First-principles data

At the HSE06 hybrid DFT level, the (110) surface of BaSr3Zn2 in C2/m (8.6 Å film) (remark: doubtful: it includes the strain energy of another functional's geometry) shows a surface energy of 0.48 J m-2.
At the r2SCAN meta-GGA level, the (100) surface of Ca2Cu2Ga in Immm (6.3 Å film) shows a surface energy of 0.93 J m-2.
At the HSE06 hybrid DFT level, a (10-10)-oriented Y3NiAl3Ge2 surface in P-62m (6.0 Å thick film) (remark: doubtful: it includes the strain energy of another functional's geometry) shows a surface energy of 1.24 J m-2.
At the HSE06 hybrid DFT level, a (11-20)-oriented CaZrP2 surface in R3m (9.4 Å thick film) (remark: doubtful: it includes the strain energy of another functional's geometry) shows a surface energy of 1.18 J m-2.
According to GGA-PBEsol, a (110)-oriented GdHg surface in Pm-3m (13.1 Å thick film) has a surface energy of 0.95 J m-2.
According to r2SCAN meta-GGA, the (100) surface of Sc2Pd2Sn in P4/mbm (15.0 Å film) has a surface energy of 1.44 J m-2.
According to HSE06 hybrid DFT, a (101)-oriented ScTiP surface in P4/nmm (13.1 Å thick film) (remark: doubtful: it includes the strain energy of another functional's geometry) has a surface energy of 2.22 J m-2.
According to r2SCAN+SOC, a (110)-oriented PdAl4Si surface in I41/amd (6.3 Å thick film) (remark: doubtful: it includes the strain energy of another functional's geometry) has a surface energy of 1.15 J m-2.
According to r2SCAN meta-GGA, the (11-20) surface of KVSe2 in P63/mmc (5.2 Å film) (remark: doubtful: the cells may differ in a second way, such as a distortion that only some of them made, so their differences needn't come from the stated change) has a surface energy of 0.34 J m-2.
At the GGA-PBEsol level, a (101)-oriented ZrPd5In4 surface in P4/mmm (6.5 Å thick film) shows a surface energy of 1.47 J m-2.
According to DFT-LDA, a (010)-oriented CdSbO2Cl surface in P21/m (12.0 Å thick film) (remark: doubtful: it includes the strain energy of another functional's geometry) has a surface energy of 0.75 J m-2.
According to GGA-PBEsol, a (001)-oriented K2Pd3Te4 surface in Fmmm (13.5 Å thick film) has a surface energy of 0.09 J m-2.
According to r2SCAN+SOC, a (101)-oriented Ba4SnP surface in P4/mmm (13.7 Å thick film) (remark: doubtful: it includes the strain energy of another functional's geometry) has a surface energy of 0.36 J m-2.
According to optPBE-vdW, a (010)-oriented Sr2Cu2HfSe5 surface in C2/m (6.0 Å thick film) (remark: doubtful: it includes the strain energy of another functional's geometry) has a surface energy of 0.77 J m-2.
According to WC, the (001) surface of Pt2Pd4In in C2/m (12.5 Å film) (remark: doubtful: it includes the strain energy of another functional's geometry) has a surface energy of 2.45 J m-2.
At the r2SCAN meta-GGA level, a (100)-oriented CaRuCoSi2 surface in I-4m2 (8.0 Å thick film) shows a surface energy of 2.02 J m-2.
According to vdW-DF2, a (001)-oriented Rb2Te5 surface in C2/m (5.1 Å thick film) (remark: doubtful: it includes the strain energy of another functional's geometry) has a surface energy of 0.21 J m-2.
At the DFT-LDA level, a (100)-oriented marcasite-type nickel diselenide surface (9.7 Å thick film) (remark: doubtful: it includes the strain energy of another functional's geometry) shows a surface energy of 0.99 J m-2.
At the HSE06 hybrid DFT level, the (110) surface of NbFeIrAl in F-43m (6.4 Å film) (remark: doubtful: it includes the strain energy of another functional's geometry) shows a surface energy of 1.81 J m-2.
At the r2SCAN meta-GGA level, the (100) surface of Zr2MoN3 in C2/m (17.1 Å film) shows a surface energy of 2.46 J m-2.
At the r2SCAN meta-GGA level, a (100)-oriented PtSnTe surface in Pca21 (9.7 Å thick film) shows a surface energy of 0.83 J m-2.
According to r2SCAN meta-GGA, the (100) surface of Cu2InGaSe2Te2 in C2 (5.9 Å film) has a surface energy of 0.51 J m-2.
At the GGA-PBEsol level, a (110)-oriented NaCaP surface in F-43m (14.2 Å thick film) shows a surface energy of 0.64 J m-2.
At the SCAN+rVV10 level, a (100)-oriented In2Te surface in Cmcm (8.7 Å thick film) (remark: doubtful: it includes the strain energy of another functional's geometry) shows a surface energy of 0.40 J m-2.
At the GGA-PBEsol level, a (11-20)-oriented tantalum heminitride surface in P-31m (7.9 Å thick film) shows a surface energy of 3.48 J m-2.
According to HISS, the (110) surface of Sc3PtNi2 in P4/mmm (9.0 Å film) (remark: doubtful: it includes the strain energy of another functional's geometry) has a surface energy of 1.28 J m-2.
According to DFT-LDA, a (311)-oriented L12 ScRh3 surface (4.7 Å thick film) (remark: doubtful: it includes the strain energy of another functional's geometry) has a surface energy of 2.71 J m-2.
According to r2SCAN+SOC, a (110)-oriented Zr2Ru3PdSi3 surface in Amm2 (5.3 Å thick film) (remark: doubtful: it includes the strain energy of another functional's geometry) has a surface energy of 2.14 J m-2.
According to GGA-PBEsol, a (110)-oriented Ti2Mo2Ru surface in I4/mmm (4.4 Å thick film) has a surface energy of 2.75 J m-2.
According to MACE-MPA-0+D3(BJ) (machine-learned potential), the (100) surface of Ba4AsBr5 in Immm (4.9 Å film) has a surface energy of 0.42 J m-2.
According to SevenNet-l3i5 (machine-learned potential), a (110)-oriented LaYAgCu surface in P4mm (10.0 Å thick film) has a surface energy of 0.54 J m-2.
According to PET-OMat-S (machine-learned potential), a (110)-oriented ordered ZnSe0.5Te0.5 surface in I-42d (6.2 Å thick film) has a surface energy of 0.28 J m-2.